DFT results

## Bi2Re2O7 (Fd-3m)
r2SCAN results
computed band gap Eg: 0.74 eV